Computed values

BEEF-vdW on rev-vdW-DF2 geometries gives an ordered monolayer of the sulfonic acid C4H10O3S (R-SO3H → RSO3* + ½ H2, R = butyl) on bare Mo(110) (3.58 molecules per nm², 1 per cell) (remark: not checked against measurements) an energy of reaction per attached molecule starting from the unfunctionalised substrate and the gas (negative if downhill) of -2.33 eV and a work function of the bare surface of 4.79 eV.

ωB97M-V/SMD//B3LYP-D4 predicts that the aqueous cleavage of the Si-O bond of Si(CH2Cl)(OH)2-OSiH3 (a cluster model of a low-k film or a silane's monolayer) by water (helped by H3PO4) (3 further explicit waters, etchant at 1 mol/L, associative path) (remark: this method missed its lab check) has a gas-phase electronic contribution to the activation free energy at 25 °C of -65.9 kJ mol⁻¹, an implicit solvation term in ΔG‡ (25 °C) of 75.5 kJ mol⁻¹, a ΔZPVE term in ΔG‡ (25 °C) of 15.7 kJ mol⁻¹, a thermal enthalpy correction to ΔG‡ (excluding ZPE) at 25 °C of -7.3 kJ mol⁻¹ and a −TΔS‡ at 25 °C of 72.8 kJ mol⁻¹.

r2SCAN meta-GGA gives an unsupported (110) film with a thickness of 1.17 nm, made of Ta [Im-3m] (5 atomic layers, 300 K, current along [001]) (remark: not checked against measurements) a ballistic Landauer conductance per unit width at μ − EF = -0.2 eV of 26.2 G₀/nm, a ballistic Landauer conductance per unit width at μ − EF = -0.1 eV of 24.8 G₀/nm, a ballistic Landauer conductance per unit width at μ − EF = +0.1 eV of 23.1 G₀/nm and a ballistic Landauer conductance per unit width at μ − EF = +0.2 eV of 22.5 G₀/nm.

PBEsol on HSE06 geometries predicts that Au on Si's site next to interstitial F in diamond cubic Si [Fd-3m] (charge 0, spin 1, about Cs symmetry, nucleus: Si with 4 Si at 2.35 to 2.37 Å, 3.83 Å from the atom with the most spin, mean of 2 alike) (remark: the ground state is unsure; the isotropic part lacks core polarization) has a ²⁹Si a_iso of -12.3 MHz and a b(²⁹Si) (A∥ = a + 2b) of -0.18 MHz.

RPBE//r2SCAN+rVV10 predicts that the reaction MoF6 → MoF5* + F* on ruthenium (0001) surface with an ordered (2×2) oxygen adlayer in hcp hollows at 1/4 monolayer coverage (1.01 nm² cell) (remark: not checked against measurements; a structure isn't fully relaxed) has a reaction energy from the separated reactants to the adsorbed products, with the surface annealed of -0.35 eV.

HSE06-D3(BJ)//r2SCAN+rVV10 gives the etch step *Al + *NH2 + HI(g) → *Al-I + NH3(g) (HI turning NH2 into NH3) on AlN(0001) face with θ_NH₂ = 3/4 and θ_NH₃ = 1/4 on the topmost Al sites (1.00 nm² cell) (remark: not checked against measurements; the polar slab has an unscreened field) a ΔE_rxn (separated reactants → separated products, best site found) of -0.63 eV and a reaction energy ΔEr (free reactants to adsorbed products, desorption excluded) of -0.57 eV.

HSE06-D3(BJ)//r2SCAN+rVV10 gives the reaction O-H* + MoO2Cl2 → O-MoO2Cl* + HCl at a full inhibitor layer of aniline (bound by aniline + OH* → C6H6N* + H2O; 2.7 per nm²), less one molecule per cell, on amorphous MoO3 with 4.1 OH per nm² (a model of molybdenum's native oxide) (1.46 nm² cell) (remark: not checked against measurements; one patch of a glass that a learned potential made) a net reaction energy with reactants and products at infinite separation of -0.20 eV.

optB88-vdW//rev-vdW-DF2 predicts that SiBr3I adsorbed on Si-terminated C54-TiSi2(111) (remark: the same calculation in rev-vdW-DF2 missed its lab check on binding energies) has a harmonic free energy of adsorption at 10 Pa and 200 °C of 0.70 eV, a harmonic free energy of adsorption at 10 Pa and 300 °C of 0.96 eV and a harmonic free energy of adsorption at 10 Pa and 400 °C of 1.22 eV.

r2SCAN meta-GGA predicts that interstitial Mg in wurtzite BeO [P63mc] (remark: the guest may have taken a host atom's site; this charge state isn't settled; may be far off, from a poor partition) has a QTAIM charge of the Mg atom with the defect in the -1 charge state of 1.70 e and a QTAIM charge of the Mg atom with the defect in the -2 charge state of 1.70 e.

optB88-vdW//r2SCAN+rVV10 gives the reaction [C4H9O3P]H* + MoF6 → [C4H9O3P]MoF5* + HF at a full inhibitor layer of butylphosphonic acid (bound by BuPO3H2 + OH* → PC4H10O3* + H2O; 5.4 per nm²) on amorphous Al2O3 with 7.2 OH per nm² (1.11 nm² cell) (remark: not checked against measurements; one patch of a glass that a learned potential made; the reference layer relaxed to a lower form; the slab has a lower form) an apparent activation energy relative to the separated reactants of 1.05 eV, an ETS − EIS, with the adsorbed state as initial state (IS) of 1.54 eV, an E(adsorbed products) − E(separated reactants) of 0.42 eV and a net reaction energy with reactants and products at infinite separation of 0.38 eV.

ωB97X-D3(BJ) predicts that the product complex in the SiCl₃ + NH₃ abstraction channel of the gas-phase SiHCl₃ + NH₂ reaction (doublet) has a Si–H separation for the bond that undergoes scission in the reaction of 2.94 Å, a Mayer bond order for the silicon–hydrogen bond that undergoes cleavage in the reaction of 0.00, a d(N–H) for the bond formed by the reaction of 1.01 Å and a Mayer bond order for the nitrogen–hydrogen bond established in the course of the reaction of 0.98.

PBEsol on rescaled r2SCAN geometries predicts that decohesion at a (111) layer of yttrium atoms substituting for copper in Cu [Fm-3m] (4.52 Y per nm² or 1 per 4 primitive cells of the plane, neutral cell, cut between atomic planes 2.06 Å apart) (remark: not checked against measurements) has a change in rigid work of separation per Y atom relative to the pure crystal of -1.44 eV, a peak cohesive stress in unrelaxed cleavage, approximated by the stress at r2SCAN's peak-stress opening of 11.8 GPa and a relative shift of the maximum traction from the pure-crystal value, estimated at the opening of maximum traction in r2SCAN of -50.2 %.

HSE06 on r2SCAN+rVV10 geometries predicts that Sn-doped t-ZrO₂ (P42/nmc) with 3.12% cation substitution and 1.56% of O sites vacant, the vacancies left uncompensated (stress-free, one quasi-random Zr31SnO63 cell) (remark: not checked against measurements) has a theoretical E_gap (counting any defect levels) of 3.95 eV.

HSE06 on r2SCAN geometries predicts that an O atom (bonded to 3 In and 1 Ga at 1.89 to 2.29 Å) in InGaZnO₄ (amorphous, low density, 5.24 g/cm³) (defect-free, quenched sample 6) (remark: such values missed their lab check; a learned potential made the glass) has a ¹⁷O quadrupolar coupling constant C_Q of 2.37 MHz.

HSE06 on r2SCAN geometries predicts that a Ga atom (neighbours O at 1.85, 1.85, 1.86 and 1.88 Å; nearest metal Zn at 3.01 Å; 3.12 Å from the defect) at interstitial H (charge 0; as H on metal; nearest metals Zn at 1.7 Å, Zn at 1.9 Å, Ga at 3.1 Å, Zn at 3.4 Å and Ga at 3.6 Å) in amorphous gallium zinc oxide with an atomic Ga:Zn ratio of 1:1 (remark: a learned potential made the glass; the structure isn't a minimum in HSE06; this form is never the stable one in HSE06) has a s-like net spin within the atom's PAW radius of -0.003 electrons, a p-electron spin moment of the atom within its PAW sphere of -0.003 electrons and a l = 2 spin population in the atom's PAW augmentation sphere of 0.001 electrons.

r2SCAN+rVV10 predicts that CH₄ adsorbed on chlorinated m-HfO₂(-111) (2.3 nm⁻² terminal Cl, 6.9 nm⁻² bridging Cl) (coverage 0.76 per nm², intact) has a net atoms-in-molecules (Bader) charge on the adsorbate of 0.00 e and a vacuum level shift ΔE_vac due to adsorption of -0.04 eV.

r2SCAN+rVV10 gives a gain peak (mostly the symmetric C-H stretch of CH3 bonded to N) in the infrared difference spectrum (after less before, reacting groups only, field normal to the surface, 20 cm-1 line width) of the step O-Hf(C5H5)(NMe2)2* → O-HfH(C5H5)(NMe2)* + MeN=CH2 (earlier: HfCp(NMe2)3 binds at O-H and loses NMe2 as HNMe2) on α-cristobalite SiO2(101) with 4.9 single silanols per nm² (1.6 nm² cell) (remark: not checked against measurements; the product may have lower forms) an increase in IIR per cell, reported as one line of the same peak amplitude of 18 km/mol.

RPBE//r2SCAN+rVV10 predicts that the reaction SiH2Cl2(g) → SiH2Cl* + Cl* (dissociative adsorption; the two halves go to facing atoms of two dimer rows) at whichever two nearby dimer atoms give the lowest path (bare Ge and bare Ge) on clean Si(001)-2×1, with its top two layers of Ge (2.36 nm² cell) (remark: not checked against measurements) has a pre-reaction adsorption energy, negative when bound of 0.19 eV and an E(product) − E(separated reactants) of -0.29 eV.

DFT-LDA predicts that perovskite SrTiO3 with 2 In for Ti and 1 O vacancy in 4 formula units (lowest arrangement found, stress-free, space group Cm, pseudocubic axes a ≤ b ≤ c) (remark: not checked against measurements) has a cell parameter a of 3.931 Å, a unit cell parameter b of 4.010 Å, a lattice constant c of 4.017 Å, a cell volume divided by the number of formula units of 63.30 Å^3, an average M–X–M angle between connected octahedra of 157.8 degrees and a maximum deviation of the cell angles from 90° of 2.0 degrees.

r2SCAN ΔSCF predicts that Cl_O–C_O in baddeleyite (ZrO₂) (charge -1, on the O site with 4 Zr at 2.15 to 2.27 Å and the O site with 3 Zr at 2.05 to 2.16 Å, atom: C with 4 Zr at 2.14 to 2.19 Å and 2 O at 2.72 to 2.76 Å, part of the defect) (remark: such values missed their lab check; less sure, as charge may have moved towards the hole) has a ΔEB(C 1s) relative to C_i (q = +4) of -11.56 eV and a final-state contribution to the C 1s core-level shift relative to interstitial C in charge state +4 of -1.67 eV.

HSE06 hybrid DFT predicts that an adatom of F on free-standing monolayer 1T-SnS2 (remark: the same atoms are lower as another defect; not checked against measurements) has a binding energy of the free neutral atom to the sheet (positive if bound) of 1.29 eV.

DFT-LDA gives the polar orthorhombic Pca2_1 phase of HfO₂ with 12.5% of its cations replaced by Y clustered on neighbouring sites and 3.12% of its O sites vacant for charge compensation (stress-free, Hf28Y4O62 cell) (remark: not checked against measurements) a unit-cell parameter a of 5.176 Å, a b-axis lattice parameter of 5.025 Å and a c of 5.057 Å.

HSE06 hybrid DFT gives w-Al₀.₇₅Sc₀.₂₅N:B with B at 12.5% of cation sites (stress-free, one quasi-random Al30Sc12B6N48 cell) (remark: the same calculation in r2SCAN+rVV10 missed its lab check) a high-frequency relative permittivity ε∞ perpendicular to c of 4.77 and an ε∞ (E ∥ c) of 4.95.

ωB97X-D3(BJ) gives gaseous IrO2H⁻ (doublet, anion of: hydridodioxoiridium) a centre-to-ligand Ir–O distance of 1.734 Å, an Ir–H distance of 1.603 Å, an angle subtended at Ir by H and O of 112 degrees and an O–Ir–O valence angle of 135 degrees.

r2SCAN with spin–orbit coupling predicts that MoAs₂ [C2/m] (r2SCAN structure, axes b < c < a) has an average Fermi velocity of 4.24 ×10⁵ m/s.

rev-vdW-DF2 predicts that C substituting for one Si atom in the outermost atomic layer of Si-terminated NbSi₂(10-12) (C relaxes off the site) (remark: this method missed its lab check on pure metals) has an E_sub (C from CH₄(g) − 2 H₂(g), Si to Si(s)) of 3.03 eV and a segregation energy E_seg with respect to the same type of site at a depth of 4.1 Å (negative if this site is favoured) of -1.14 eV.

HSE06 on r2SCAN+rVV10 geometries gives cubic rocksalt (B1) Al₀.₇₅Sc₀.₂₅N with 4.17% boron substitution on the cation sublattice (stress-free, one quasi-random Al34Sc12B2N48 cell) (remark: the same calculation in r2SCAN+rVV10 missed its lab check) a total energy difference with respect to the wurtzite phase of 169.0 meV per formula unit.

rev-vdW-DF2 gives solid La(C13H23)3 (C13H23 has SMILES C=C(C=C([CH2-])C(C)(C)C)C(C)(C)C) (molecular crystal, space group P-1, 2 formula units per primitive cell) a mean La-C bond length of 2.887 Å, a shortest H···H contact between neighboring molecules of 2.22 Å, a shortest intermolecular d(C···H) of 2.82 Å and a shortest C···C contact between neighboring molecules of 3.64 Å.

scalar-relativistic r2SCAN gives a free pair of neutral sulfur and lutetium atoms (lowest electronic state found, head-on collision, by centre-of-mass energy) (remark: not checked against measurements) an internuclear separation at closest approach for E = 1 eV of 1.700 Å, an internuclear separation at closest approach for E = 3 eV of 1.648 Å, an internuclear separation at closest approach for E = 10 eV of 1.516 Å, an internuclear separation at closest approach for E = 30 eV of 1.309 Å, an internuclear separation at closest approach for E = 100 eV of 1.040 Å and an internuclear separation at closest approach for E = 300 eV of 0.806 Å.

rev-vdW-DF2//r2SCAN+rVV10 gives the reaction Mo(CO)5* + H2 → Mo(CO)5(H2) (which leaves the surface) on Cu2O(100) with 5.6 bridging OH per nm² (a model of copper's native oxide), carrying the product of Mo(CO)6 → Mo(CO)5* + CO (1.43 nm² cell) (remark: not checked against measurements) an ETS − EIS, with the adsorbed state as initial state (IS) of 0.71 eV, an apparent activation energy relative to the separated reactants of 0.63 eV and an E(adsorbed products) − E(separated reactants) of 0.24 eV.

HSE06 on r2SCAN geometries gives heavily doped InGaZnO₄ (R3m) in which 3.1×10²¹ hafnium atoms per cm³ replace 25% of the zinc atoms (crystal with Ga and Zn in separate layers, periodic array of neutral dopants, at the undoped r2SCAN lattice, no spin-orbit coupling) (remark: not checked against measurements) a Fermi energy above the conduction band edge for jellium doping of the pure host to the same electron density of 2.959 eV.

r2SCAN+rVV10//rev-vdW-DF2 predicts that the reaction Ir(C2H4)2Cp(g) + 49/4 O2(g) → Ir(s) + 9 CO2(g) + 13/2 H2O(g) (remark: this method missed its lab check, putting depositions too far uphill) has a reaction energy (electronic) of -51.88 eV, a ΔG at 200 °C with each gas at 1 bar of -52.74 eV, a ΔG at 300 °C with each gas at 1 bar of -53.00 eV and a ΔG at 400 °C with each gas at 1 bar of -53.26 eV.